Calculated properties

compound	case	functional	remark	isotropic hyperfine parameter A_iso of ¹⁴N [MHz]	axial part b of the ¹⁴N hyperfine interaction (A∥ = a_iso + 2b) [MHz]	quadrupolar coupling constant CQ for nitrogen-14 [MHz]	atomic spin population (Voronoi partitioning) [electrons]
2H-AlN	Ge_Al–Si_Al pair, charge -1, spin 1/2, about Cs symmetry, nucleus: N with 1 Si at 1.68 Å and 2 Al at 1.84 Å, 2.62 Å from the atom with the most spin	DD-PBE0 on HSE06 geometries	this charge is never the stable one	32.4	3.43	0.98	0.081